Crystal & Case & Functional & Remark & Result \\
\hline
HfO2(001) (monoclinic, clean surface) & O atom (in C6H15O3Si; bonded to C and Si, and to Hf of the surface; O-C 1.49 Å, O-Si 1.70 Å, O-surface Hf 2.26 Å) of reacted Si(OEt)4 (split into C6H15O3Si (on Hf and O) and C2H5O (on Hf)), 0.95 nm⁻² coverage & HSE06 ΔSCF on r²SCAN+rVV10 geometries & not checked against measurements; the surface is metastable, as it has a lower form; other products may be lower & ΔBE(O 1s) vs. O bonded to C and Si in TEOS(g) 1.93 eV \\
amorphous GaZnO_x (Ga/Zn = 2/1) & O atom (of a hydroxyl; neighbours Ga at 1.88 Å (which has 5 O), Zn at 1.90 Å (4 O); H at 0.989 Å; 0.99 Å from the defect) at interstitial H (charge +1; as a hydroxyl; nearest metals Ga at 2.4 Å, Zn at 2.5 Å, Zn at 2.6 Å, Ga at 2.7 Å and Ga at 3.0 Å) & r²SCAN ΔSCF & a learned potential made the glass; includes a lasting rearrangement of the glass; without the cell's charged background, about 0.2 eV higher per unit of positive charge & O 1s core-level binding energy shift relative to the O average in the defect-free film 0.41 eV \\
hydroxylated α-Al2O3(0001), with 15.3 bridging OH per nm² & O atom (in CH3AlClO3; bonded to C and O; accepting an H bond from O) of the adsorbed product of the step O-AlMeCl* + O3 → O-AlCl(OOOMe)* (earlier: AlMe2Cl monomer binds at O-H and loses Me as CH4), coverage 0.73 per nm² & HSE06 ΔSCF on r²SCAN+rVV10 geometries & not checked against measurements; the product may have lower forms; less sure, as electrons probably drifted into a level that the hole pulls down & O 1s core-level shift (CLS) from O bonded to O in the free O3 molecule -4.17 eV \\
bare (010) face of beta-Ga2O3 & O atom (bonded to C, and to Ga of the surface; O-C 1.17 Å, O-surface Ga 2.17 Å) of intact adsorbed Mo(CO)6, 0.73 nm⁻² coverage & PBEsol ΔSCF on r²SCAN+rVV10 geometries & not checked against measurements; the surface is metastable, as it has a lower form & core-level O 1s binding-energy shift relative to O bonded to C in gaseous hexacarbonylmolybdenum -0.25 eV \\
SiO2 on a 4H-SiC(11-20) substrate & O atom (bonded to 2 Si at 1.63 to 1.64 Å with an angle of 129°; 2.7 Å from the defect's centre; 0.5 Å into the amorphous SiO2 from the interface) at N on C's site with added H (charge 0; 2.1 Å into the 4H-SiC from the interface) in a stack & r²SCAN ΔSCF on HSE06 geometries & atoms' shifts narrowly missed their lab check; one small model of the interface & O 1s binding energy shift with respect to the same atom without the defect 0.24 eV \\
non-crystalline Al2O3 layer over a non-crystalline SiO2 underlayer & O atom (bonded to 1 Si at 1.63 Å and 2 Al at 1.84 to 2.15 Å; 2.7 Å from the defect's centre; 0.3 Å into the amorphous SiO2 from the interface) at an O vacancy with added 2 H (charge 0; 1.3 Å into the amorphous Al2O3 from the interface) in a stack & r²SCAN ΔSCF on HSE06 geometries & atoms' shifts narrowly missed their lab check; one small model of the interface; includes this model's interface dipole & ΔE_B(O 1s) referenced to the average line position inside the a-Al2O3 layer without the defect 0.03 eV \\
SiO2 on Si0.75Ge0.25(110) strained to Si & O atom (bonded to 1 B at 1.36 Å and 1 Si at 1.62 Å with an angle of 130°; bonded to the added B; 5.2 Å into the amorphous SiO2 from the interface) at a Si dangling bond (backed by three O) with B in place of the Si (charge 0; 4.1 Å into the amorphous SiO2 from the interface) in a stack & PBEsol ΔSCF on HSE06 geometries & atoms' shifts narrowly missed their lab check; one small model of the interface & O 1s binding energy shift with respect to the same atom without the defect 0.29 eV; O 1s core-level shift in the initial-state approximation, with respect to the same atom in the absence of the defect 0.17 eV; final-state contribution to the O 1s core-level shift relative to the same atom without the defect 0.12 eV \\
zircon-type hafnium silicate & La_{Hf}–Ti_{Hf} center, charge -1, atom: O with 1 Si at 1.62 Å, 1 Ti at 2.03 Å and 1 La at 2.34 Å, 2.0 Å from the defect & PBEsol ΔSCF on r²SCAN geometries & such values missed their lab check & O 1s core-level shift (CLS) referenced to the ideal bulk crystal -0.69 eV \\
bixbyite indium(III) oxide & Ga_{In}–Hf_{In} center, charge +1, on the In site with 6 O at 2.18 Å and the In site with 6 O at 2.13 to 2.23 Å, atom: O with 1 Hf at 2.06 Å, 1 Ga at 2.13 Å and 2 In at 2.28 to 2.29 Å, 2.1 Å from the defect & r²SCAN ΔSCF & such values missed their lab check & O 1s core-level shift (CLS) referenced to the ideal bulk crystal 0.41 eV; initial-state O 1s binding-energy shift with respect to the pristine crystal 0.34 eV; final-state contribution to the O 1s core-level shift relative to the perfect crystal 0.07 eV \\